Calculated properties

[PET-MAD-S 1.6+D3(BJ) (machine-learned potential)] Rb2K2HgP2 (R-3m) (remark: without LO-TO splitting): maximum zone-center phonon frequency (no LO-TO splitting) = 331 cm⁻¹
[GGA-PBEsol] KLi3TiS4 (P-43m) (remark: without LO-TO splitting): maximum zone-center phonon frequency (no LO-TO splitting) = 487 cm⁻¹
[r²SCAN] LiAgGa2Te4 (I-4), +3.6% uniaxial strain along [110] (remark: without LO-TO splitting): maximum zone-center phonon frequency (no LO-TO splitting) = 303 cm⁻¹
[r²SCAN+D3(BJ)] TiPtS3Se (P3m1) (remark: without LO-TO splitting): maximum zone-center phonon frequency (no LO-TO splitting) = 362 cm⁻¹